| formula | space group | case | theory | enthalpy of formation [eV/atom] | observed |
|---|---|---|---|---|---|
| boron subphosphide (B6P) | Cmce | - | r2SCAN+rVV10 | -0.32 | B6P (R-3m): formation enthalpy -129.7 kJ/mol (298 K, from white phosphorus; uncertainty up to 25 kcal/mol; assumed Debye temperature used, vapour equilibrium) |
| BiAsS3 | P-3m1 | - | r2SCAN+rVV10 | -0.20 | - |
| Y3AlSb4 | Pmn21 | - | r2SCAN+rVV10 | -1.09 | - |
| Cr3ZnN | P-4m2 | - | DFT (r2SCAN) | -0.31 | - |
| AlMo2(BO3)3 | P-3c1 | - | hybrid DFT (HSE06) | -2.34 | - |
| GdFe3Be2 | P6/mmm | - | DFT (r2SCAN) | -0.03 | - |
| Ru2Pd3Sb5 | Pmn21 | - | r2SCAN+rVV10 | -0.32 | - |
| ZnRu2O5 | C2/c | - | DFT (r2SCAN) | -1.15 | - |
| MgNi3S4 | R-3m | - | DFT (r2SCAN) | -0.74 | - |
| SnNbF6 | I4/mmm | - | r2SCAN+rVV10 | -2.90 | - |
| Zn3PtO5 | Pca21 | - | DFT (r2SCAN) | -1.20 | - |
| Co3In3P4 | P1 | no spin | r2SCAN+rVV10 | -0.33 | - |
| CsSr4YAs4 | P21/c | - | r2SCAN+rVV10 | -1.24 | - |
| magnesium orthotellurate (Mg3TeO6) | R3 | - | r2SCAN+rVV10 | -2.39 | - |
| MnRh3Sb4 | P-31m | - | r2SCAN+rVV10 | -0.45 | - |
| NiPd | R-3m | - | DFT (r2SCAN) | 0.03 | - |
| Au2HfS3 | P-1 | - | r2SCAN+rVV10 | -0.82 | - |
| MgInSiN3 | P21 | - | DFT (r2SCAN) | -0.87 | - |
| SnGeO4 | P21/c | - | r2SCAN+rVV10 | -1.90 | - |
| SmBe2ScS5 | Cmc21 | - | r2SCAN+rVV10 | -1.69 | - |
| CaCr2Bi2 | P21/m | - | DFT (r2SCAN) | -0.29 | - |
| YNbPd2Se5 | C2/m | - | r2SCAN+rVV10 | -0.91 | - |
| Li2MnF3 | P4/mmm | - | hybrid DFT (HSE06) | -2.61 | - |
| MoAuAsS | R3m | - | r2SCAN+rVV10 | -0.28 | - |
| yttrium monocarbide (YC) | C2/m | - | r2SCAN+rVV10 | -0.44 | - |
| Cu2ZnMn3O8 | P4332 | - | r2SCAN+rVV10 | -1.72 | - |
| ScGeO2(BO3) | Pnnm | - | DFT (r2SCAN) | -2.58 | - |
| Ca2LaYMg2Ta2O12 | P1 | - | DFT (r2SCAN) | -3.40 | - |
| CsRbNiIrO6 | R-3m | - | DFT (r2SCAN) | -1.10 | - |
| Y3MgSn2 | Pmc21 | - | DFT (r2SCAN) | -0.68 | - |
| YBeVO4 | P21/m | - | DFT (r2SCAN) | -3.07 | - |
| CuAu5Se3 | P21/m | - | r2SCAN+rVV10 | -0.04 | - |